Computed values

According to r²SCAN, Ni2Rh3 in P21/m has a crystal density of 11.01 g/cm^3, a signed distance to the hull of all other phases (positive above) of 41 meV per atom, an E_coh of 5.09 eV atom⁻¹ and a density of states at the Fermi energy of 1.02 per eV per atom.

At the r²SCAN level, Zr12Ni13Si11 in Pm shows a crystal density of 6.75 g/cm^3, a signed distance to the hull of all other phases (positive above) of 18 meV per atom, an E_coh of 5.88 eV atom⁻¹ and a density of states at the Fermi energy of 0.44 per eV per atom.